Computed values

We ran r2SCAN on a dilute La impurity in Mo$_{2}$Ta$_{2}$C$_{3}$ (C2/m) and found that its ΔH$_{sol}$(La) is 1.96 eV, its E$_{sol}$(La) at the solubility limit is 2.87 eV and its La solute misfit volume ΔV is 10.9 Å^3.